- reaction Ir(C2H4)2Cp(g) + 2 H2(g) → Ir(s) + 5/6 CpH(g) + 11/6 C2H4(g) + 7/6 CH4(g): ωB97M-V with measured sublimation enthalpies (remark: this method missed its lab check) Δ_rH(298 K) -1.22 eV
- gallium nitride, sulfur substituting for nitrogen paired with a gallium vacancy defect, charge +1, spin 3/2, about C3v symmetry, nucleus: Ga with 4 N at 1.94 to 1.95 Å, 3.49 Å from the atom with the most spin, mean of 3 alike: r²SCAN on HSE06 geometries (remark: the ground state is unsure; the isotropic part lacks core polarization; in a test radical the isotropic part was over 25% off the all-electron value) ⁶⁹Ga isotropic hyperfine coupling -3.00 MHz, ⁶⁹Ga anisotropic hyperfine parameter b (A∥ = a + 2b) 0.21 MHz
- reaction Rh(EtCp)(cod)* → Rh(cod)* + (EtCp)* on Rh(111) precovered with 5.7 NH per nm², 1.57 nm² cell, cod: 1,5-cyclooctadiene: harmonic transition-state theory on RPBE//rev-vdW-DF2 (remark: any barrier to entering the layer is left out; the saddle is mainly another motion than the bond's breaking; may be too fast, as any rise to the separated fragments isn't counted) log10 γ (reaction probability per gas-phase collision with the surface, no blocking by the layer, 300 °C) -27.1
- H-covered InN(0001), reaction B(C2H5)3(g) + H* → B(C2H5)2* + C2H6(g) (exchange with a surface group; the molecule's C atom bonds to the surface group's H atom, and the rest of the molecule stays on the surface) at a surface In atom, H on three top atoms in four, 1.30 nm² cell: r²SCAN+rVV10 R(C-H) in the transition-state geometry, new bond 1.40 Å, R(B-C) in the transition-state geometry, bond broken 1.86 Å, R(In-H) in the transition-state geometry, bond broken 2.28 Å, lower-bound estimate of the transition structure's imaginary frequency 810 cm-1
- α-cristobalite SiO2(101) surface with a single-silanol density of 4.9 nm⁻², reaction O-Hf(NEt2)3* + H → O-Hf(NEt2)2* + HNEt2 (ligand's removal by a hydrogen atom; following O-H* + Hf(NEt2)4 → O-Hf(NEt2)3* + HNEt2; the grafted Hf is bonded to one O and one OH of the surface), surface cell area 1.63 nm²: HSE06-D3(BJ)//r²SCAN+rVV10 (remark: not checked against measurements; the surface has already gained unpaired spins) pre-reaction adsorption energy, negative when bound -0.36 eV
- beta-Si3N4 (P63/m), C on Si's site next to C on Si's site, net spin 0 μB at charge 0 and 1 μB at charge -1, in a metastable form at charge -1: DD-r²SCAN (remark: one charge is never the lowest (negative U); the pair isn't bound at some charges; such barriers missed their lab check, and real ones can be far lower) hole capture barrier E_b (classical, CCD, initial charge state q = -1) 1.67 eV, hole capture barrier from Marcus theory (initial charge state -1) 2.44 eV
- surface reaction HCOOH(ads) → HCOO(ads) + H(ads) on Cp-covered Ru(0001) (1.3 Cp nm⁻²), 1.59 nm² surface supercell: rev-vdW-DF2 (remark: not checked against measurements) reaction energy E_rxn, non-interacting separate adsorbates -1.23 eV
- InAs:Sn (F-43m, N_Sn = 5.6×10²⁰ cm⁻³, 3.12% of As sites), neutral dopants in a periodic supercell, lattice constants fixed at the undoped r2SCAN+rVV10 values, without SOC: HSE06 on r²SCAN geometries (remark: not checked against measurements) E_V − E_F 0.155 eV, CBM position above E_F 0.416 eV
- hydroxylated (001) surface of monoclinic ZrO2 with 7.5 bridging OH groups per nm², C atom (in C9H24N3Zr; bonded to 3 H and N; one of 3 alike) of the adsorbed product of the step O-H* + Zr(NEtMe)4 → O-Zr(NEtMe)3* + HNEtMe, adsorption density 0.93 nm⁻²: r²SCAN+rVV10 (remark: the product may have lower forms) smallest bond length d(C–H) 1.09 Å, C-H bond length (max) 1.10 Å, C–N bond length 1.45 Å, height along the surface normal, measured from the adsorbate-free slab's topmost heavy atom 1.8 Å
- tantalum nitride (P-62m, hexagonal), magnesium impurity atoms dissolved, element-rich limits at μ_i = μ_i(pure element) or where a vacancy formation energy reaches zero, other compounds neglected: PBEsol on r²SCAN geometries (remark: not checked against measurements; may not be converged with the cell's size; this route is in doubt) equilibrium E_a for interstitial diffusion from the ground-state site, Ta-rich 9.65 eV, equilibrium E_a for interstitial diffusion from the ground-state site, N-rich 12.34 eV
- Pd(111) (clean surface), ordered monolayer of the phosphonic acid C12H27O3P (R-PO(OH)2 → RPO3H* + ½ H2, R = dodecyl), packing density 4.36 molecules/nm², 2 per supercell: optB88-vdW on rev-vdW-DF2 geometries (remark: not checked against measurements; r2SCAN+rVV10's magnetism here may be an artefact; noisy by about 0.05 eV) Φ_bare 5.57 eV
- vacancy-compensated ZrO2:Al (space group Pca21, 6.25 at.% Al on a cation basis, 1.56% of O sites empty, dopants filling neighboring cation planes ⊥ c in turn), free of stress, Zr30Al2O63 per cell, coherent 180° polarization switching through the tetragonal (t) phase: r²SCAN+rVV10 (remark: not checked against measurements; the reversed state isn't stable) activation energy to reach the tetragonal phase 25.8 meV per formula unit
- cubic yttrium oxide, nitrogen substituting for oxygen paired with nitrogen substituting for oxygen, charge +1, spin 1/2, about C2 symmetry, nucleus: Y with 4 O at 2.25 Å and 2 N at 2.27 Å, 2.27 Å from the atom with the most spin: r²SCAN on HSE06 geometries spin-up minus spin-down electron count in the atom's Voronoi cell -0.004 electrons
- silicon (Fd-3m, cubic), vacancy-type Frank partial with interstitial K at its core,, Burgers vector 1/3⟨111⟩, line along ⟨110⟩, fault plane (111), core structure: 5/7 ring, with every atom fourfold, one defect per 15.4 Å of line: DFT (r2SCAN) (remark: not checked against measurements) +1/-1 charge-state transition energy in the bulk crystal, away from the dislocation, referenced to the bulk valence band edge 0.56 eV
- iridium oxide (P42/mnm, tetragonal), vacancy-assisted silver migration, substitutional on the Ir site, paired with an Ir vacancy, chemical potentials limited by the elemental phases or spontaneous vacancy formation, competing compounds neglected: RPBE on r²SCAN geometries (remark: the same calculation in r2SCAN missed its lab check; a structure wasn't relaxed in its final electronic state; diffusion in real samples may be far faster) activation energy of diffusion with equilibrium vacancies, Ir-rich 6.13 eV, activation energy of diffusion with equilibrium vacancies, O-rich 4.30 eV
- amorphous HfO2 with 6.7 OH per nm², intact adsorbed GaCl3, coverage 0.84 per nm²: r²SCAN on r²SCAN+rVV10 geometries (remark: one small patch, and a learned potential made the glass; a bond of the surface opens) change in vacuum level on adsorption (after minus before) 0.66 eV